We ran MACE-MPA-0 (machine-learned potential) on orthorhombic Ge6 Nb2 Ti1 (space group C222) and found that its bulk modulus B is 166 GPa.
When monoclinic Ge2 Si3 (space group C2/c) is calculated with PBEsol, the volume is 21 Å³ per atom.
We ran HSE06 on orthorhombic Li2 S3 Si1 (space group Imm2) and found that its median optical transition energy is 8.011 eV.
When a (010)-oriented monoclinic In3 S6 Sc1 surface (space group P2$_{1}$/m) (5.7 Å thick film) is calculated with r2SCAN, the EA is 5.1 eV.
When Sb substituting for Sn in YRh2Sn (space group P4/mmm) (1 in 8) is calculated with HSE06, the energy of substitution is 0.3 eV.
We ran PET-OMAD-S (machine-learned potential) on hexagonal Ir1 V3 Zr2 (space group P6$_{3}$/mmc) and found that its bulk modulus B is 157 GPa.
We ran PBEsol on tetragonal Cd1 Pb2 S2 Se1 (space group I4/mmm) and found that its mean density of states in a window of roughly ±0.4 eV centred on E$_{F}$ is 0.124 states/eV per atom, its G$_{VRH}$ is 25.29 GPa, its Hill-averaged Young's modulus is 66.45 GPa, its single-crystal elastic constant C11 is 95.18 GPa, its single-crystal elastic constant C12 is 55.18 GPa and its single-crystal elastic constant C13 is 26.07 GPa.
When B substituting for Be in BeZn3Te4 (space group P3m1) (1 in 4) is calculated with PBEsol, the energy of substitution is 3.1 eV.
We ran r2SCAN on a neutral V$_\text{Sn}$ center in tetragonal Pd3 Sn1 (space group I4/mmm) (supercell size: 32 atoms, chemical potential limit: Pd-rich) and found that its defect formation energy is 1.0 eV.
We ran r2SCAN on a (10$\bar{1}$0)-oriented rhombohedral Ba1 Rh2 Sb1 surface (space group R$\bar{3}$m) (7.8 Å thick film) and found that its electron work function is 3.1 eV.
We ran r²SCAN+D3(BJ) on triclinic H12 Li3 Na1 O24 Si8 (space group P1) (remark: doubtful: it includes the strain energy of another functional's geometry) and found that its excess enthalpy over a mechanical mixture of Fdd2 NaH$_{3}$Si$_{2}$O$_{6}$ and Fdd2 LiH$_{3}$Si$_{2}$O$_{6}$ is 0.710 meV/atom.
We ran PBEsol on tetragonal Ag7 Cu3 (space group P4mm) and found that its formation energy per atom is 0.0 eV/atom.